First-principles data

SiH2OH* → SiH2* + OH* on W(110) by RPBE//rev-vdW-DF2 → activation barrier from the adsorbed reactant 0.82 eV
bond scission in SiH2N(C(CH3)(NCH(CH3)2))(CH(CH3)2)* giving iPr-amd* + SiH2* on CoSi2(110) with mixed Co/Si termination, iPr-amd: N,N'-diisopropylacetamidinate by rev-vdW-DF2 (remark: this method missed its lab check; the barrier may be too low, as DFT didn't follow the whole path) → activation barrier from the adsorbed reactant 0.52 eV
surface reaction Ru(cyclo[CH2CHCHCHCHCH])(C6H6)_ads → Ru(C6H6)_ads + cyclo[CH2CHCHCHCHCH]_ads on Ru(10-15) by optB88-vdW//rev-vdW-DF2 (remark: the same calculation in rev-vdW-DF2 missed its lab check) → activation barrier from the adsorbed reactant 0.38 eV
reaction Rh(acac)* → Rh(CH3C(O)CHC(CH2)O)* + H* on Rh(111), acac: acetylacetonate by RPBE//rev-vdW-DF2 → activation barrier from the adsorbed reactant 0.61 eV
reaction Al(C2H5)(dmap)* → Al(C2H5)* + dmap* on Al-terminated θ-CuAl2(001), dmap: 1-dimethylamino-2-propoxide by rev-vdW-DF2 (remark: this method missed its lab check; DFT didn't follow the whole path) → activation barrier from the adsorbed reactant 0.99 eV
reaction SiC* → C* + Si* on Si-terminated tetragonal MoSi2(112) by optB88-vdW//rev-vdW-DF2 (remark: the same calculation in rev-vdW-DF2 missed its lab check; the surface itself rearranges) → activation barrier from the adsorbed reactant 1.14 eV
Al(CH2CHCH2)(C2H5)(a) → Al(CH2CHCH2)(a) + C2H5(a), CoAl(110), Al/Co termination by rev-vdW-DF2 (remark: this method missed its lab check) → activation barrier from the adsorbed reactant 1.01 eV
dissociation of Rh(cyclo[CCHCHCHCH])* into Rh* and cyclo[CCHCHCHCH]* on the Al/Rh-terminated RhAl(110) surface by optB88-vdW//rev-vdW-DF2 (remark: the same calculation in rev-vdW-DF2 missed its lab check; the saddle has no imaginary mode on a rigid slab) → activation barrier from the adsorbed reactant 0.59 eV
dissociation of adsorbed MoBr2 into adsorbed MoBr and Br on Mo(321) by RPBE//rev-vdW-DF2 → activation barrier from the adsorbed reactant 0.05 eV
reaction TiCpCl3* → Ti(cyclo[CCHCHCHCH])Cl3* + H* on Si-terminated C54-TiSi2(111) precovered with 7.3 CH3 per nm², lateral cell area: 1.36 nm² by r²SCAN+rVV10//rev-vdW-DF2 (remark: the same calculation in rev-vdW-DF2 missed its lab check on clean surfaces' barriers; the surface itself rearranges; the layer rearranges into a lower form than its reference; counts from the reactant's rearranged layer; the top may be too high, as its layer is in a higher form than the reactant's; may include a further rebuilding of the surface) → activation barrier from the adsorbed reactant 2.40 eV
the reaction CH3CHCHC(CH3)O* → CH3CCHC(CH3)O* + H* on Al/Sc-terminated Al3Sc(111) by optB88-vdW//rev-vdW-DF2 (remark: the same calculation in rev-vdW-DF2 missed its lab check) → activation barrier from the adsorbed reactant 0.93 eV, energy of the transition state relative to the gas-phase reactant -1.37 eV
CH2CH* ⟶ C2H2* + H* at the Al-terminated (110) facet of γ-phase TiAl by r²SCAN+rVV10//rev-vdW-DF2 (remark: the same calculation in rev-vdW-DF2 missed its lab check; the slab's lower magnetic state isn't used) → activation barrier from the adsorbed reactant 0.40 eV
CH2CCH* → CH2C* + CH* on the Ni/Si-terminated NiSi(010) surface (b < a < c) by optB88-vdW//rev-vdW-DF2 (remark: the same calculation in rev-vdW-DF2 missed its lab check) → activation barrier from the adsorbed reactant 1.73 eV
CH3CCH(ads) → CH2CCH(ads) + H(ads) on Si-terminated IrSi(011) (axes b < a < c) by r²SCAN+rVV10//rev-vdW-DF2 (remark: the same calculation in rev-vdW-DF2 missed its lab check) → activation barrier from the adsorbed reactant 1.04 eV, energy of the transition state relative to the gas-phase reactant -1.51 eV
SiClCH3* → CH3* + SiCl* on Ir(111) by r²SCAN+rVV10//rev-vdW-DF2 (remark: the same calculation in rev-vdW-DF2 missed its lab check) → activation barrier from the adsorbed reactant 0.60 eV
dissociation of adsorbed Al(CH3)2F into adsorbed Al(CH3)F and CH3 on the Al-terminated Al3Ti(110) surface by r²SCAN+rVV10//rev-vdW-DF2 (remark: the same calculation in rev-vdW-DF2 missed its lab check; the top lies below the separated reactants or products) → activation barrier from the adsorbed reactant 0.03 eV, energy of the transition state relative to the gas-phase reactant -1.53 eV
the reaction cyclo[CH(CH2CH3)CH2CH2CH2CH2]* → cyclo[C(CH2CH3)CH2CH2CH2CH2]* + H* on Ru/Si-terminated CsCl-type RuSi(110) by RPBE//rev-vdW-DF2 (remark: the reactant is unbound in this method, so this means little) → activation barrier from the adsorbed reactant 1.78 eV
N(CH3)2 transfer from adsorbed Al(N(CH3)2)F to the Al/Ni-terminated NiAl(110) surface leaving adsorbed AlF by r²SCAN+rVV10//rev-vdW-DF2 (remark: the same calculation in rev-vdW-DF2 missed its lab check) → activation barrier from the adsorbed reactant 1.06 eV
loss of one H atom from adsorbed CHNH2 to the surface, forming CNH2* and H*, on Si-terminated NiSi2(111) by rev-vdW-DF2 (remark: this method missed its lab check) → activation barrier from the adsorbed reactant 1.48 eV
loss of one H atom from adsorbed NH2 to the surface, forming NH* and H*, on Al-terminated RuAl(100) by rev-vdW-DF2 (remark: this method missed its lab check) → activation barrier from the adsorbed reactant 1.50 eV
the reaction Mo(NH)I* → Mo(NH)* + I* on Mo/N-terminated β-Mo2N(001) by rev-vdW-DF2 (remark: this method missed its lab check; the program warned about an electronic state) → activation barrier from the adsorbed reactant 0.41 eV
dissociation of adsorbed CH3NH2 into adsorbed CH3 and NH2 on the Si-terminated Mo3Si(110) surface by r²SCAN+rVV10//rev-vdW-DF2 (remark: the same calculation in rev-vdW-DF2 missed its lab check) → activation barrier from the adsorbed reactant 2.25 eV, energy of the transition state relative to the gas-phase reactant 0.89 eV
the reaction cyclo[CH(SiCl3)CHCHCHCH]* → cyclo[CH(SiCl2)CHCHCHCH]* + Cl* on Co/Si-terminated CoSi(100) by r²SCAN+rVV10//rev-vdW-DF2 (remark: the same calculation in rev-vdW-DF2 missed its lab check; DFT didn't follow the whole path; the slab's lower magnetic state isn't used) → activation barrier from the adsorbed reactant 0.75 eV, energy of the transition state relative to the gas-phase reactant -1.01 eV
reaction Ta((CH3)3CN)(N(CH3)2)(NH2)* → Ta((CH3)3CN)(N(CH3)2)(NH)* + H* on N-terminated ε-TaN(10-11) by optB88-vdW//rev-vdW-DF2 (remark: the same calculation in rev-vdW-DF2 missed its lab check) → activation barrier from the adsorbed reactant 0.93 eV
dissociation of adsorbed CH3NH into adsorbed CH3 and NH on the Si-terminated NbSi2(10-12) surface by RPBE//rev-vdW-DF2 (remark: the surface itself rearranges) → activation barrier from the adsorbed reactant 2.30 eV
loss of one Br atom from adsorbed AlBr2 to the surface, forming AlBr* and Br*, on Al-terminated Al3Ta(110) by optB88-vdW//rev-vdW-DF2 (remark: the same calculation in rev-vdW-DF2 missed its lab check) → activation barrier from the adsorbed reactant 0.58 eV
the reaction CH2* → CH* + H* on N/Ti-terminated TiN(100) by optB88-vdW//rev-vdW-DF2 (remark: the same calculation in rev-vdW-DF2 missed its lab check) → activation barrier from the adsorbed reactant 1.03 eV
PtSi(011) surface reaction cyclo[CH2CHCHCHCHCHCHCH]* → cyclo[CCH2CHCHCHCHCHCH]* + H* (silicon termination, unit cell with b < a < c) by optB88-vdW//rev-vdW-DF2 (remark: the same calculation in rev-vdW-DF2 missed its lab check) → activation barrier from the adsorbed reactant 1.11 eV
the reaction CH3C(N)(O)N* → CH3C(N)N* + O* on Cu(111) by rev-vdW-DF2 (remark: this method missed its lab check) → activation barrier from the adsorbed reactant 0.15 eV
surface reaction SiH3N(CH3)2(a) → N(CH3)2(a) + SiH3(a) on ZrSi2(021) terminated by Si (cell with c < a < b) by optB88-vdW//rev-vdW-DF2 (remark: the same calculation in rev-vdW-DF2 missed its lab check; the path may rise further; only an estimate, as no saddle converged) → activation barrier from the adsorbed reactant 0.15 eV, energy of the transition state relative to the gas-phase reactant -0.88 eV
dissociation of adsorbed CH3CH(CH3)NC(CH3)(O)NCH(CH3)CH3 into adsorbed CH3CH(CH3)NC(CH3)(O)NC(CH3)CH3 and H on Co(0001) by RPBE//rev-vdW-DF2 → activation barrier from the adsorbed reactant 0.76 eV